SiO2(101) (α-cristobalite, 4.9 single silanols/nm²), band of the antisymmetric C-H stretch of CH3 bonded to In (4 modes per cell) at the reacting site after the step Hf-O-H* + InMe3 → Hf-O-InMe2* + CH4 (earlier: HfCl4 binds at O-H and loses Cl as HCl, then H2O replaces the grafted group's Cl with OH, releasing HCl (three times)), 1.6 nm² per periodic cell | rev-vdW-DF2 (remark: such values missed their lab check in r2SCAN+rVV10; the product may have lower forms) | intensity-weighted average harmonic wavenumber 3052 cm^-1